{"compound": "HfSn3S3Se5", "space_group": "P3m1", "system": "ε_[11-20] = +0.5%, uniaxial", "method": "SevenNet-0+D3(BJ) (machine-learned potential)", "strain-induced change in total energy [meV atom⁻¹]": 0.144, "uniaxial stress σ (positive in tension) [GPa]": 0.382}